Calculated properties

transition-state theory on rev-vdW-DF2//r²SCAN+rVV10 gives the reaction CoCp(CO)2 → Co(C5H5)(CO)* + CO (neutral ligand's displacement) on α-cristobalite SiO2(101) terminated by 4.9 non-geminal single silanol groups per nm² (1.63 nm² simulation cell) (remark: not checked against measurements; the products lie above the transition state) a log10(rate/s⁻¹) per free site from the gas at 1 Torr, 100 °C of -15.8, a log10(rate/s⁻¹) per free site from the gas at 1 Torr, 200 °C of -12.3, a log10(rate/s⁻¹) per free site from the gas at 1 Torr, 300 °C of -9.9, a log10(rate/s⁻¹) per free site from the gas at 1 Torr, 400 °C of -8.3, a log10 k (s⁻¹) for barrier crossing from the adsorbed state, 100 °C of -11.5 and a log10 k (s⁻¹) for barrier crossing from the adsorbed state, 200 °C of -6.2. transition-state theory on r²SCAN+rVV10 predicts that the etch step (*Ge)2(*GeH)Ge(OH) + HF(g) → (*Ge)2GeF(OH) + *GeH2 (HF breaking the Ge-Ge dimer bond) on hydrogen-passivated Ge(100)-2×1 surface with one hydrogen atom on each dimer atom (lateral cell size: 1.28 nm²) (remark: this method missed its lab check on barriers) has a log10(r/s⁻¹) for barrier crossing per vacant site from the gas at 1 Torr and 250 °C of -5.3, a log10(r/s⁻¹) for barrier crossing per vacant site from the gas at 1 Torr and 600 °C of -1.9, a log₁₀ of the surface reaction rate constant k (s⁻¹) from the adsorbed state at 25 °C of -12.0, a log₁₀ of the surface reaction rate constant k (s⁻¹) from the adsorbed state at 250 °C of -1.3 and a log₁₀ of the surface reaction rate constant k (s⁻¹) from the adsorbed state at 600 °C of 4.4.